Calculated properties

DFT (r2SCAN) run on LaPd5Ga2 intermetallic [Immm, No. 71] finished: ε″ (interband, 3 eV) = 11, ε″ (interband, 5 eV) = 5.3
DFT (r2SCAN) run on SrCa2PdPt8 [R-3m] finished: ε″ (interband, 3 eV) = 10, ε″ (interband, 5 eV) = 5.4
DFT (r2SCAN) run on La2MgZn4Si3 (lanthanum magnesium zinc silicide) [P-4m2, No. 115] finished: ε″ (interband, 0.5 eV) = 63, ε″ (interband, 0.75 eV) = 39, ε″ (interband, 1 eV) = 38, ε″ (interband, 1.25 eV) = 30, ε″ (interband, 1.5 eV) = 23, ε″ (interband, 2 eV) = 21
DFT (r2SCAN) run on LaYPt4Ge4 (lanthanum yttrium platinum germanide) [P4mm, No. 99] finished: ε″ (interband, 0.5 eV) = 54, ε″ (interband, 0.75 eV) = 46, ε″ (interband, 1 eV) = 30, ε″ (interband, 1.25 eV) = 23, ε″ (interband, 1.5 eV) = 18, ε″ (interband, 2 eV) = 12
DFT (r2SCAN) run on TaV2Mo2 intermetallic [R-3m, No. 166] finished: ε″ (interband, 0.5 eV) = 96, ε″ (interband, 0.75 eV) = 83, ε″ (interband, 1 eV) = 63, ε″ (interband, 1.25 eV) = 40, ε″ (interband, 1.5 eV) = 34, ε″ (interband, 2 eV) = 29
DFT (r2SCAN) run on La5YS6 (lanthanum yttrium sulfide) [C2/m, No. 12] finished: ε″ (interband, 0.5 eV) = 14, ε″ (interband, 0.75 eV) = 6.1, ε″ (interband, 1 eV) = 3.3, ε″ (interband, 1.25 eV) = 2.2, ε″ (interband, 1.5 eV) = 1.9, ε″ (interband, 2 eV) = 1.7
DFT (r2SCAN) run on Pd3Ga2S2 (palladium gallium sulfide) [R-3m, No. 166] finished: ε″ (interband, 3 eV) = 8.9, ε″ (interband, 5 eV) = 6.4
DFT (r2SCAN) run on Mn2Co4Ga2C (manganese cobalt gallium carbide) [I4/mmm, No. 139] finished: ε″ (interband, 0.5 eV) = 33, ε″ (interband, 0.75 eV) = 24, ε″ (interband, 1 eV) = 24, ε″ (interband, 1.25 eV) = 23, ε″ (interband, 1.5 eV) = 17, ε″ (interband, 2 eV) = 19